DFT results

With PET-MAD-S 1.6 (machine-learned potential), we obtain for ordered Cu2Sb0.5As0.5 (P4mm, no. 99) (+1.5% (001) biaxial strain) an E(ε) − E(0) of 2.741 meV atom⁻¹ and an average in-plane stress (tensile positive) of 1.842 GPa.
With PET-OMAD-S (machine-learned potential), we obtain for Hf2TiN3 (C2/m, no. 12) (+2.4% strain applied along the [001] axis) an E(ε) − E(0) of 6.617 meV atom⁻¹ and a uniaxial stress σ (positive in tension) of 8.026 GPa.
Calculations on ordered HgSe0.8Te0.2 (I-4m2, no. 119) (-1% strain applied along the [001] axis) with PBEsol yield an E(ε) − E(0) of 0.204 meV atom⁻¹ and a uniaxial stress σ (positive in tension) of -0.206 GPa.
Calculations on Hf2Rh3Zn3 (P4mm) (+1% biaxial strain in the (001) plane) with PET-OMAD-S (machine-learned potential) yield an E(ε) − E(0) of 1.900 meV atom⁻¹ and an average in-plane stress (tensile positive) of 2.003 GPa.
With MACE-MPA-0 (machine-learned potential), we obtain for Sc2InN3 (P4/mmm, no. 123) (+4.5% strain applied along the [001] axis) an E(ε) − E(0) of 16.29 meV atom⁻¹ and a uniaxial stress σ (positive in tension) of 8.653 GPa.
With PBEsol, we obtain for CaCu2O4 (I41/a) (-1.5% biaxial strain in the (001) plane) an E(ε) − E(0) of 3.460 meV atom⁻¹ and an average in-plane stress (tensile positive) of -3.091 GPa.
With r2SCAN, we obtain for Cs2TiF6 (cesium hexafluorotitanate) (P-3m1, no. 164) (uniaxial strain ∥ [1-100]: +2.4%, transverse dimensions constant) an E(ε) − E(0) of 0.822 meV atom⁻¹ and a uniaxial stress σ (positive in tension) of 1.099 GPa.
Calculations on Sn2GeSeTe2 (P-3m1, no. 164) (+1.6% (0001) biaxial strain, out-of-plane dimension fixed) with PBEsol (remark: doubtful) yield an E(ε) − E(0) of 4.705 meV atom⁻¹.
With SevenNet-l3i5 (machine-learned potential), we obtain for GeSi2O6 (C2, no. 5) (+2.4% (001) biaxial strain) an E(ε) − E(0) of 3.404 meV atom⁻¹ and an average in-plane stress (tensile positive) of 1.642 GPa.
With SevenNet-0 (machine-learned potential), we obtain for Rb2CuCl4 (Cmce) (+1% biaxial strain in the (001) plane) an E(ε) − E(0) of 0.536 meV atom⁻¹ and an average in-plane stress (tensile positive) of 0.281 GPa.
Calculations on AuO2 (Cmcm) (+3% biaxial strain in the (001) plane, other dimensions held) with LDA (remark: doubtful: it relaxed to a cell whose proportions differ from the given one's by over 8%) yield an E(ε) − E(0) of 19.35 meV atom⁻¹ and an average in-plane stress (tensile positive) of 8.333 GPa.
With PET-OMAD-S (machine-learned potential), we obtain for InGa5N6 (Cm, no. 8) (uniaxial strain ∥ [001]: +3%, transverse dimensions constant) an E(ε) − E(0) of 10.65 meV atom⁻¹ and a uniaxial stress σ (positive in tension) of 9.288 GPa.
Calculations on ordered W0.875Mo0.125 (C2/m, no. 12) (+1% (001) biaxial strain) with EAM (force field) yield an E(ε) − E(0) of 5.363 meV atom⁻¹ and an average in-plane stress (tensile positive) of 5.352 GPa.
Calculations on WMo2Si6 (C222, no. 21) (+3% (010) biaxial strain) with rSCAN yield an E(ε) − E(0) of 36.74 meV atom⁻¹ and an average in-plane stress (tensile positive) of 14.03 GPa.
With CHGNet 0.3.0 (machine-learned potential), we obtain for Cd3Hg2Zn2Te7 (R3m, no. 160) (+2.25% (0001) biaxial strain, out-of-plane dimension fixed) an E(ε) − E(0) of 5.547 meV atom⁻¹ and an average in-plane stress (tensile positive) of 1.109 GPa.
Calculations on In3GaN4 (Cm) (+1.2% biaxial strain in the (100) plane) with SevenNet-l3i5+D3(BJ) (machine-learned potential) yield an E(ε) − E(0) of 3.416 meV atom⁻¹ and an average in-plane stress (tensile positive) of 3.056 GPa.
Calculations on ordered ZnSn0.5Si0.5O3 (R3, no. 146) (-1.2% (0001) biaxial strain) with PBE yield an E(ε) − E(0) of 3.838 meV atom⁻¹ and an average in-plane stress (tensile positive) of -4.917 GPa.
With PW91, we obtain for Cu2PbO2 (C2/c, no. 15) (applied [001]–[010] shear of +3.38%) an E(ε) − E(0) of 0.678 meV atom⁻¹ and a shear stress component of 0.460 GPa.
With CHGNet 0.3.0 (machine-learned potential), we obtain for a two-dimensional structure of NbMoTe4 (biaxial in-plane strain ε = +4%) an E(ε) − E(0) of 7.058 meV atom⁻¹ and an average in-plane stress (tensile positive) of 0.310 N/m.
Calculations on 2H-silicon carbide (+2% (0001) biaxial strain) with Tersoff (force field) yield an E(ε) − E(0) of 14.71 meV atom⁻¹ and an average in-plane stress (tensile positive) of 10.96 GPa.
With PET-OMat-S (machine-learned potential), we obtain for PtIrSi2 (Pmn21) (+2% biaxial strain in the (001) plane) an E(ε) − E(0) of 12.87 meV atom⁻¹ and an average in-plane stress (tensile positive) of 6.757 GPa.
With WC, we obtain for spinel cadmium indate (+1% strain applied along the [110] axis) an E(ε) − E(0) of 0.479 meV atom⁻¹ and a uniaxial stress σ (positive in tension) of 1.260 GPa.
Calculations on ordered NbS0.75Se1.25 (P3m1, no. 156) (+3% (0001) biaxial strain, out-of-plane dimension fixed) with PBE+D3(BJ) yield an E(ε) − E(0) of 22.10 meV atom⁻¹ and an average in-plane stress (tensile positive) of 5.777 GPa.
With r2SCAN, we obtain for V4CN3 (Pm-3m) (-3.6% uniaxial strain along [001]) (remark: doubtful) an E(ε) − E(0) of 27.07 meV atom⁻¹.
With PET-MAD-S 1.6 (machine-learned potential), we obtain for ordered LiGa0.5Al0.5O2 (C2/m, no. 12) (+3% (001) biaxial strain) an E(ε) − E(0) of 12.15 meV atom⁻¹ and an average in-plane stress (tensile positive) of 7.219 GPa.
With PET-OMat-S (machine-learned potential), we obtain for MoB2 (molybdenum diboride) (P6_3/mmc, no. 194) (+4.5% (11-20) biaxial strain) an E(ε) − E(0) of 72.35 meV atom⁻¹ and an average in-plane stress (tensile positive) of 25.27 GPa.
With PBE+D3(BJ), we obtain for a sheet of CuSnO2 (+2% uniaxial strain along a shortest lattice vector, other dimensions held) an E(ε) − E(0) of 3.081 meV atom⁻¹ and a 2D uniaxial stress σ (positive in tension) of 1.310 N/m.
With PBE, we obtain for monoclinic lithium zirconate (-1.5% (001) biaxial strain) an E(ε) − E(0) of 3.555 meV atom⁻¹ and an average in-plane stress (tensile positive) of -3.360 GPa.
With SevenNet-0 (machine-learned potential), we obtain for Cd2TiGeO6 (R3, no. 146) (+2% (0001) biaxial strain) an E(ε) − E(0) of 9.090 meV atom⁻¹ and an average in-plane stress (tensile positive) of 5.962 GPa.
With revPBE, we obtain for fluorite calcium fluoride (applied [001]–[110] shear of +2.25%) an E(ε) − E(0) of 0.561 meV atom⁻¹ and a shear stress component of 0.540 GPa.
With PET-OMAD-S (machine-learned potential), we obtain for Mg2ZnO3 (C2/m) (-1% biaxial strain in the (010) plane) an E(ε) − E(0) of 2.281 meV atom⁻¹ and an average in-plane stress (tensile positive) of -3.821 GPa.
Calculations on CsErSe4 (P4/nbm, no. 125) (+1.6% strain applied along the [001] axis) with SevenNet-l3i5 (machine-learned potential) (remark: not the ground state) yield an E(ε) − E(0) of 0.886 meV atom⁻¹ and a uniaxial stress σ (positive in tension) of 0.588 GPa.